Relaxed structures from a DFT study of P on Sb's site at the Ga core of the 90° Shockley partial in GaSb (F-43m)

They can include metastable forms and reference structures, such as a clean host or a free molecule. Learned potentials proposed many of the starting structures, and made any amorphous part.

The defect in the dipole's cell (Ga288PSb287), relaxed in r2SCAN:
576
Lattice="21.2393 -21.3152 0.0118 23.7565 21.3152 -0.032 0 0 17.3492" pbc="T T T"
Sb 22.127 -18.21 0.01
Ga 24.605 -17.32 0.005
Sb 24.494 -14.66 0.005
Sb 16.976 -14.636 0.008
Ga 19.487 -13.75 0.012
Ga 26.957 -13.721 0.004
Sb 11.871 -11.07 0.005
Sb 19.446 -11.088 0.009
Sb 26.921 -11.079 0.001
Ga 21.956 -10.209 0.006
Sb 29.427 -7.565 -0.004
Sb 21.983 -7.548 0.007
Ga 24.491 -6.658 0.003
Ga 31.918 -6.702 0.017
Ga 9.309 -6.613 0.011
Sb 31.966 -4.051 0.017
Sb 24.605 -3.996 0.002
Ga 19.633 -3.109 -0.007
Ga 27.116 -3.097 -0.006
Sb 19.998 -0.462 -0.001
Ga 1.245 0.446 0.028
Sb 22.847 3.103 -0.003
Sb 38.352 3.067 0.004
Sb 15.516 3.233 0.001
Ga 25.372 4.012 -0.004
Ga 40.85 4.019 -0.012
Ga 17.993 4.055 0.003
Sb 33.096 6.612 0.021
Sb 18.066 6.688 0.005
Sb 25.496 6.669 -0.003
Ga 35.623 7.543 -0.014
Ga 20.549 7.566 -0.003
Ga 28.019 7.551 0.002
Sb 13.124 10.179 -0.017
Sb 20.576 10.213 0.001
Sb 28.062 10.214 -0.002
Ga 15.608 11.044 0.025
Ga 23.063 11.112 -0.009
Ga 30.579 11.104 0.011
Sb 23.028 13.768 -0.011
Sb 30.559 13.772 -0.011
Ga 18.055 14.574 -0.015
Ga 25.521 14.661 -0.015
Ga 20.409 18.183 -0.017
Sb 3.793 -0.45 0.089
Ga 8.601 0.395 0.058
Ga 33.071 3.916 0.068
Sb 15.584 13.682 0.067
Ga 34.468 -3.261 0.19
Ga 14.943 0.675 0.346
Sb 34.987 -0.681 0.696
Ga 12.657 0.663 1.347
Sb 37.627 -0.654 1.919
Sb 13.226 -3.861 2.004
Sb 11.876 3.154 2.026
Sb 30.627 -11.102 2.145
Ga 13.173 -6.548 2.093
Ga 15.853 -3.046 2.142
Sb 31.101 -0.497 2.121
Sb 23.719 -0.445 2.15
Ga 26.271 0.461 2.092
Ga 42.522 0.472 2.136
Ga 7.036 4.041 2.114
Ga 14.286 4.147 2.134
Ga 9.418 7.586 2.097
Sb 21.67 17.291 2.145
Ga 24.144 18.194 2.138
Sb 18.392 -18.192 2.177
Ga 20.884 -17.295 2.18
Sb 20.756 -14.642 2.176
Sb 28.193 -14.633 2.151
Ga 15.658 -13.792 2.178
Ga 23.25 -13.761 2.171
Sb 15.649 -11.104 2.168
Sb 23.203 -11.104 2.17
Ga 33.127 -10.289 2.16
Ga 10.621 -10.156 2.19
Ga 18.174 -10.206 2.178
Ga 25.692 -10.206 2.174
Sb 33.115 -7.662 2.165
Sb 25.714 -7.553 2.171
Sb 10.633 -7.46 2.177
Sb 18.207 -7.533 2.184
Ga 20.736 -6.659 2.176
Ga 28.208 -6.674 2.162
Sb 5.465 -3.972 2.191
Sb 20.85 -3.995 2.178
Sb 28.298 -4.017 2.164
Ga 38.01 -3.269 2.169
Ga 30.794 -3.155 2.188
Ga 23.38 -3.095 2.165
Ga 7.968 -3.021 2.201
Sb 16.409 -0.432 2.245
Ga 18.9 0.446 2.203
Ga 5.092 0.453 2.247
Sb 4.598 3.095 2.168
Sb 19.145 3.101 2.174
Sb 26.63 3.107 2.152
Ga 36.934 3.869 2.164
Ga 21.64 4.001 2.17
Ga 29.202 3.969 2.16
Sb 29.293 6.644 2.161
Sb 36.881 6.581 2.15
Sb 21.761 6.657 2.167
Sb 14.352 6.756 2.169
Ga 31.838 7.508 2.204
Ga 16.846 7.561 2.175
Ga 24.258 7.563 2.166
Sb 16.856 10.193 2.188
Sb 24.303 10.222 2.164
Sb 31.867 10.203 2.176
Ga 19.331 11.089 2.17
Ga 26.808 11.117 2.164
Sb 19.294 13.735 2.169
Sb 26.79 13.779 2.158
Ga 21.768 14.638 2.159
Ga 29.299 14.679 2.163
Sb 23.787 20.852 2.153
Ga 35.589 -6.815 2.277
Sb 34.286 3.014 2.291
Sb 35.565 -4.184 2.378
Sb 7.681 -0.361 2.409
Ga 33.547 0.447 2.61
Sb 12.67 -0.384 3.873
Ga 12.075 -2.977 4.226
Sb 41.236 -0.462 4.243
Ga 29.866 0.448 4.241
Ga 38.658 0.457 4.201
Ga 10.671 4.104 4.225
Sb 22.132 -18.205 4.349
Sb 24.485 -14.659 4.343
Sb 16.971 -14.649 4.341
Ga 19.485 -13.761 4.343
Ga 26.965 -13.777 4.337
Sb 19.446 -11.099 4.341
Sb 26.91 -11.129 4.336
Ga 29.39 -10.256 4.32
Ga 14.394 -10.158 4.328
Ga 21.956 -10.218 4.339
Sb 21.985 -7.558 4.339
Sb 29.381 -7.623 4.33
Sb 14.409 -7.465 4.301
Ga 31.881 -6.851 4.333
Ga 24.487 -6.658 4.336
Sb 31.881 -4.233 4.331
Sb 24.597 -4.001 4.332
Ga 4.126 -3.116 4.349
Ga 19.614 -3.086 4.349
Ga 27.104 -3.108 4.328
Sb 3.764 -0.459 4.349
Sb 27.376 -0.453 4.303
Ga 1.256 0.457 4.326
Sb 15.433 3.098 4.278
Sb 22.863 3.104 4.334
Sb 38.319 3.103 4.319
Sb 8.206 3.221 4.323
Ga 17.919 3.983 4.335
Ga 25.389 4.007 4.324
Ga 40.847 4.006 4.306
Sb 18.034 6.637 4.342
Sb 10.656 6.733 4.251
Sb 25.512 6.671 4.327
Ga 20.522 7.532 4.334
Ga 35.627 7.513 4.334
Ga 13.128 7.598 4.337
Ga 28.035 7.563 4.326
Sb 13.12 10.221 4.341
Sb 20.56 10.184 4.333
Sb 28.087 10.236 4.326
Ga 23.045 11.094 4.333
Ga 30.61 11.145 4.335
Sb 23.014 13.75 4.329
Sb 30.621 13.833 4.326
Ga 18.057 14.598 4.347
Ga 25.506 14.641 4.325
Sb 25.398 17.296 4.317
Ga 20.427 18.201 4.313
Ga 24.608 -17.308 4.35
Sb 11.88 -11.102 4.353
Ga 16.955 -6.608 4.353
Ga 9.387 -6.496 4.355
Sb 39.23 -4.069 4.361
Sb 17.041 -3.936 4.363
Sb 9.411 -3.787 4.356
Sb 19.983 -0.44 4.425
Ga 15.152 0.427 4.394
Ga 22.533 0.453 4.36
Sb 30.43 3.065 4.357
Sb 33.09 6.597 4.405
Ga 15.621 11.032 4.366
Sb 15.606 13.659 4.407
Ga 34.291 -3.288 4.542
Ga 33.053 3.9 4.466
Ga 8.795 0.655 4.689
Sb 33.799 -0.693 5.066
Ga 11.075 0.647 5.694
Sb 31.147 -0.669 6.261
Sb 37.668 -0.502 6.432
Ga 42.501 0.455 6.42
Sb 11.817 3.136 6.373
Ga 9.43 7.569 6.442
Sb 18.365 -18.205 6.513
Ga 20.864 -17.31 6.517
Sb 20.743 -14.653 6.516
Sb 28.192 -14.624 6.523
Ga 23.24 -13.773 6.516
Ga 15.705 -13.74 6.51
Sb 15.673 -11.07 6.495
Sb 23.191 -11.115 6.512
Sb 30.632 -11.108 6.487
Ga 33.118 -10.254 6.521
Ga 10.621 -10.162 6.522
Ga 18.195 -10.195 6.509
Ga 25.681 -10.223 6.5
Sb 25.695 -7.573 6.505
Sb 33.11 -7.627 6.53
Sb 10.632 -7.468 6.521
Sb 18.226 -7.533 6.505
Ga 20.751 -6.659 6.507
Ga 28.189 -6.712 6.5
Ga 13.168 -6.555 6.49
Sb 28.249 -4.068 6.503
Sb 5.438 -4.008 6.51
Sb 20.864 -4 6.508
Sb 13.214 -3.865 6.479
Ga 30.739 -3.271 6.479
Ga 37.968 -3.168 6.508
Ga 7.928 -3.051 6.533
Ga 23.393 -3.101 6.506
Sb 23.744 -0.453 6.518
Ga 26.253 0.478 6.495
Sb 4.598 3.108 6.51
Sb 19.119 3.09 6.509
Sb 26.612 3.121 6.504
Ga 14.302 4.001 6.464
Ga 21.63 3.987 6.499
Ga 29.163 4.007 6.496
Ga 37.039 3.998 6.528
Ga 7.047 4.053 6.526
Sb 21.754 6.648 6.502
Sb 14.329 6.651 6.484
Sb 29.278 6.671 6.505
Sb 36.948 6.669 6.506
Ga 16.815 7.523 6.511
Ga 24.256 7.547 6.497
Ga 31.815 7.548 6.541
Sb 16.843 10.165 6.533
Sb 24.3 10.207 6.498
Sb 31.858 10.229 6.514
Ga 19.326 11.058 6.503
Ga 26.805 11.097 6.496
Sb 19.302 13.705 6.5
Sb 26.778 13.758 6.492
Ga 21.766 14.644 6.496
Ga 29.284 14.649 6.491
Sb 21.672 17.303 6.491
Ga 24.15 18.206 6.493
Sb 23.813 20.867 6.465
Ga 35.597 -6.803 6.58
Sb 35.571 -4.171 6.647
Ga 15.804 -3.005 6.555
Sb 7.34 -0.438 6.615
Ga 4.861 0.448 6.557
Ga 18.667 0.449 6.584
Sb 34.52 3.066 6.636
Sb 16.063 -0.347 6.744
Ga 35.239 0.492 6.944
Sb 11.075 -0.423 8.196
Ga 11.712 -3.015 8.549
Ga 30.133 0.453 8.544
Sb 14.44 -7.514 8.64
Sb 27.546 -0.456 8.596
Sb 41.389 -0.467 8.625
Ga 38.905 0.439 8.552
Sb 30.47 3.096 8.636
Ga 10.682 4.074 8.563
Sb 10.646 6.703 8.609
Ga 13.13 7.549 8.649
Sb 22.127 -18.21 8.688
Ga 24.605 -17.319 8.691
Sb 24.493 -14.66 8.684
Sb 16.976 -14.636 8.684
Ga 19.487 -13.75 8.687
Ga 26.958 -13.722 8.675
Sb 11.872 -11.071 8.707
Sb 19.445 -11.088 8.684
Sb 26.921 -11.08 8.673
Ga 14.403 -10.19 8.669
Ga 21.956 -10.209 8.681
Ga 29.413 -10.211 8.654
Sb 29.427 -7.565 8.669
Sb 21.983 -7.548 8.682
Ga 24.49 -6.658 8.677
Ga 31.918 -6.703 8.691
Ga 9.308 -6.615 8.691
Ga 16.977 -6.644 8.677
Sb 31.966 -4.051 8.69
Sb 39.212 -4.101 8.653
Sb 9.219 -3.957 8.743
Sb 17.074 -3.983 8.683
Sb 24.605 -3.996 8.678
Ga 4.191 -3.102 8.708
Ga 19.633 -3.109 8.684
Ga 27.116 -3.098 8.669
Sb 19.997 -0.463 8.681
Ga 1.242 0.446 8.713
Ga 22.513 0.455 8.661
Sb 8.268 3.083 8.667
Sb 22.847 3.102 8.674
Sb 38.352 3.067 8.679
Sb 15.509 3.227 8.678
Ga 33.072 3.916 8.744
Ga 25.372 4.011 8.672
Ga 40.85 4.019 8.664
Ga 17.987 4.051 8.677
Sb 33.096 6.611 8.698
Sb 18.063 6.685 8.68
Sb 25.496 6.668 8.673
Ga 35.623 7.543 8.675
Ga 20.547 7.564 8.672
Ga 28.019 7.55 8.676
Sb 13.124 10.178 8.658
Sb 20.575 10.211 8.677
Sb 28.062 10.213 8.673
Ga 15.608 11.044 8.7
Ga 23.062 11.111 8.667
Ga 30.579 11.104 8.685
Sb 15.584 13.681 8.741
Sb 23.027 13.767 8.664
Sb 30.558 13.772 8.672
Ga 18.055 14.573 8.659
Ga 25.52 14.659 8.662
Sb 25.44 17.317 8.665
Ga 20.409 18.183 8.657
Sb 3.79 -0.451 8.78
Ga 8.604 0.397 8.767
Ga 34.467 -3.261 8.862
Ga 14.931 0.669 9.024
Sb 34.987 -0.681 9.369
Ga 12.641 0.645 10.029
Sb 37.626 -0.655 10.592
Sb 13.165 -3.862 10.708
Sb 11.874 3.145 10.704
Sb 28.191 -14.624 10.826
Ga 23.251 -13.761 10.849
Sb 15.651 -11.104 10.846
Sb 23.204 -11.105 10.845
Sb 30.627 -11.101 10.818
Ga 33.127 -10.288 10.834
Ga 25.693 -10.206 10.846
Sb 33.115 -7.662 10.839
Sb 25.715 -7.553 10.844
Ga 28.209 -6.675 10.836
Ga 13.165 -6.545 10.765
Sb 28.3 -4.018 10.838
Ga 38.008 -3.27 10.842
Ga 23.385 -3.095 10.843
Ga 15.815 -3.047 10.838
Sb 31.102 -0.497 10.796
Sb 23.722 -0.445 10.826
Ga 26.273 0.462 10.768
Ga 42.517 0.472 10.812
Sb 4.608 3.079 10.846
Sb 19.139 3.099 10.849
Sb 26.632 3.109 10.827
Ga 36.934 3.865 10.841
Ga 21.636 4 10.845
Ga 29.204 3.972 10.835
Ga 7.034 4.054 10.794
Ga 14.282 4.142 10.812
Sb 29.294 6.648 10.837
Sb 36.884 6.577 10.83
Sb 21.759 6.655 10.842
Sb 14.35 6.752 10.844
Ga 9.418 7.587 10.771
Ga 24.257 7.564 10.841
Sb 24.305 10.223 10.84
Ga 19.329 11.086 10.845
Ga 26.81 11.12 10.839
Sb 19.291 13.733 10.843
Sb 26.79 13.781 10.834
Ga 21.765 14.635 10.834
Ga 29.295 14.69 10.844
Sb 21.66 17.288 10.823
Ga 24.131 18.192 10.821
Sb 23.779 20.85 10.833
Sb 18.392 -18.192 10.852
Ga 20.884 -17.295 10.857
Sb 20.756 -14.643 10.851
Ga 15.659 -13.792 10.854
Ga 18.176 -10.208 10.855
Ga 10.611 -10.125 10.886
Sb 18.208 -7.535 10.862
Sb 10.617 -7.412 10.879
Ga 20.737 -6.66 10.853
Sb 5.515 -3.965 10.895
Sb 20.857 -3.996 10.86
Ga 30.796 -3.156 10.861
Sb 16.393 -0.438 10.925
Ga 5.117 0.429 10.936
Ga 18.888 0.443 10.882
Ga 31.839 7.514 10.88
Ga 16.843 7.557 10.85
Sb 16.854 10.19 10.863
Sb 31.868 10.212 10.853
Ga 35.589 -6.815 10.95
Sb 34.287 3.013 10.966
Sb 35.563 -4.184 11.051
Ga 8.077 -3.086 11.072
Sb 7.723 -0.401 11.125
Ga 33.548 0.446 11.285
Sb 12.605 -0.446 12.543
Ga 11.851 -3.052 12.901
Sb 41.232 -0.463 12.918
Ga 29.869 0.449 12.916
Ga 38.656 0.454 12.876
Ga 10.676 4.11 12.899
Sb 10.658 6.738 12.926
Sb 22.136 -18.206 13.023
Ga 24.616 -17.317 13.025
Sb 16.973 -14.65 13.016
Sb 24.487 -14.665 13.017
Ga 19.486 -13.762 13.017
Ga 26.962 -13.77 13.011
Sb 11.88 -11.094 13.028
Sb 19.448 -11.101 13.016
Sb 26.909 -11.124 13.01
Ga 29.39 -10.255 12.994
Ga 14.394 -10.152 13.003
Ga 21.958 -10.219 13.014
Sb 21.988 -7.559 13.014
Sb 29.381 -7.622 13.004
Sb 14.403 -7.46 12.976
Ga 31.881 -6.85 13.008
Ga 24.49 -6.659 13.011
Ga 16.951 -6.611 13.028
Ga 9.377 -6.304 13.026
Sb 31.881 -4.233 13.005
Sb 39.223 -4.07 13.036
Sb 24.604 -4.003 13.006
Sb 17.035 -3.938 13.038
P 9.379 -3.83 13.022
Ga 4.125 -3.132 13.022
Ga 19.611 -3.086 13.024
Ga 27.109 -3.108 13.003
Sb 3.761 -0.473 13.023
Sb 27.38 -0.453 12.978
Ga 1.256 0.457 13
Ga 22.533 0.455 13.034
Sb 15.417 3.077 12.952
Sb 22.865 3.107 13.008
Sb 30.432 3.066 13.032
Sb 38.32 3.099 12.994
Sb 8.208 3.242 13
Ga 17.905 3.971 13.01
Ga 25.392 4.013 12.998
Ga 40.846 4.005 12.981
Sb 18.028 6.628 13.016
Sb 25.518 6.679 13.002
Ga 20.516 7.527 13.008
Ga 35.626 7.517 13.009
Ga 13.13 7.601 13.011
Ga 28.043 7.578 13
Sb 13.12 10.224 13.015
Sb 20.557 10.18 13.007
Sb 28.101 10.256 13.001
Ga 15.621 11.032 13.041
Ga 23.043 11.091 13.008
Ga 30.629 11.178 13.01
Sb 23.011 13.747 13.003
Sb 30.644 13.88 13
Ga 18.056 14.597 13.022
Ga 25.501 14.638 12.999
Sb 25.393 17.293 12.991
Ga 20.417 18.201 12.988
Sb 19.981 -0.44 13.099
Ga 15.105 0.393 13.066
Ga 33.055 3.901 13.141
Sb 33.091 6.599 13.08
Sb 15.605 13.659 13.082
Ga 34.291 -3.288 13.217
Ga 8.803 0.687 13.372
Sb 33.801 -0.694 13.741
Ga 11.078 0.663 14.375
Sb 31.149 -0.669 14.936
Ga 8.04 -3.122 15.005
Sb 11.825 3.146 15.048
Sb 13.153 -3.864 15.125
Sb 37.667 -0.502 15.108
Ga 42.499 0.456 15.093
Ga 14.307 4.006 15.137
Ga 9.43 7.572 15.116
Sb 23.808 20.867 15.135
Sb 18.365 -18.205 15.186
Ga 20.864 -17.31 15.189
Sb 20.743 -14.654 15.191
Sb 28.19 -14.612 15.197
Ga 23.241 -13.774 15.187
Ga 15.706 -13.74 15.183
Sb 15.674 -11.069 15.167
Sb 23.192 -11.116 15.186
Sb 30.632 -11.105 15.161
Ga 33.118 -10.253 15.196
Ga 18.197 -10.197 15.182
Ga 25.681 -10.223 15.177
Ga 10.61 -10.128 15.175
Sb 25.697 -7.573 15.181
Sb 33.11 -7.626 15.205
Sb 18.227 -7.535 15.177
Sb 10.613 -7.416 15.164
Ga 20.752 -6.659 15.18
Ga 28.19 -6.712 15.176
Ga 13.158 -6.548 15.166
Sb 28.251 -4.068 15.178
Sb 5.488 -4.002 15.153
Sb 20.871 -4.002 15.176
Ga 30.741 -3.271 15.154
Ga 37.967 -3.168 15.184
Ga 23.399 -3.101 15.177
Ga 15.767 -3.004 15.207
Sb 7.371 -0.497 15.25
Sb 23.747 -0.453 15.19
Ga 4.89 0.424 15.216
Ga 26.255 0.48 15.168
Sb 4.608 3.093 15.18
Sb 19.116 3.088 15.182
Sb 26.613 3.124 15.178
Ga 21.628 3.987 15.172
Ga 29.164 4.01 15.17
Ga 37.04 3.995 15.201
Ga 7.043 4.069 15.197
Sb 21.754 6.648 15.176
Sb 14.331 6.654 15.158
Sb 29.28 6.676 15.179
Sb 36.95 6.665 15.175
Ga 16.816 7.525 15.185
Ga 24.257 7.548 15.17
Ga 31.816 7.554 15.213
Sb 16.843 10.166 15.207
Sb 24.302 10.208 15.172
Sb 31.858 10.237 15.187
Ga 19.326 11.058 15.177
Ga 26.807 11.1 15.17
Sb 19.301 13.704 15.174
Sb 26.778 13.76 15.165
Ga 21.765 14.643 15.17
Ga 29.281 14.659 15.159
Sb 21.664 17.302 15.162
Ga 24.138 18.205 15.16
Ga 35.597 -6.803 15.255
Sb 35.57 -4.171 15.324
Ga 18.659 0.448 15.255
Sb 34.52 3.065 15.31
Sb 16.05 -0.35 15.413
Ga 35.239 0.492 15.62
Sb 11.082 -0.414 16.879
Ga 11.715 -3.009 17.228
Ga 38.906 0.439 17.227
Ga 30.133 0.453 17.218
Ga 10.68 4.077 17.235
Ga 14.402 -10.188 17.338
Ga 29.413 -10.21 17.33
Sb 14.439 -7.512 17.309
Ga 16.976 -6.644 17.346
Sb 39.213 -4.101 17.329
Sb 9.22 -3.954 17.31
Sb 17.075 -3.983 17.328
Ga 4.194 -3.1 17.347
Sb 27.546 -0.456 17.27
Sb 41.39 -0.467 17.299
Ga 22.513 0.456 17.331
Sb 8.266 3.082 17.323
Sb 30.469 3.096 17.31
Sb 10.646 6.706 17.283
Ga 13.13 7.55 17.323
Sb 25.443 17.318 17.317
